First-principles data

## NiPSbZr2 (P6_3/mmc), (0001) biaxial strain, ε = +2.4%
PBEsol+DMFT results
largest lasting moment of a d shell in the paramagnet: 0.037 μB
largest instantaneous moment of a d shell: 0.985 μB
mass enhancement of the quasiparticles: 1.038

## FeIr2Zn (P4/mmm), +3% (001) biaxial strain, out-of-plane dimension fixed
PBEsol+DMFT results
largest lasting moment of a d shell in the paramagnet: 1.848 μB
largest instantaneous moment of a d shell: 2.406 μB
mass enhancement of the quasiparticles: 3.145

## CCuN2 (P6_3/mmc)
PBEsol+DMFT results
largest lasting moment of a d shell in the paramagnet: 0.039 μB
largest instantaneous moment of a d shell: 0.488 μB
mass enhancement of the quasiparticles: 1.026

## Mo2O3 (R-3c), -2% uniaxial strain along [11-20]
PBEsol+DMFT results
largest lasting moment of a d shell in the paramagnet: 0.000 μB
largest instantaneous moment of a d shell: 1.625 μB
mass enhancement of the quasiparticles: 1.135

## Al4Co5Ge (P4/mmm)
PBEsol+DMFT results
largest lasting moment of a d shell in the paramagnet: 0.288 μB
largest instantaneous moment of a d shell: 1.341 μB
mass enhancement of the quasiparticles: 1.488

## PdInF6 (P-1), +2.4% uniaxial strain along [100], other dimensions held
PBEsol+DMFT results
largest lasting moment of a d shell in the paramagnet: 0.892 μB
largest instantaneous moment of a d shell: 1.152 μB

## CdK2O4Ti (I-4), +1.12% shear deformation between [001] and [110]
PBEsol+DMFT results
largest lasting moment of a d shell in the paramagnet: 0.026 μB
largest instantaneous moment of a d shell: 1.221 μB

## As2Ca3Cr2O5Sc2 (I4/mmm)
PBEsol+DMFT results
largest lasting moment of a d shell in the paramagnet: 3.226 μB
largest instantaneous moment of a d shell: 3.567 μB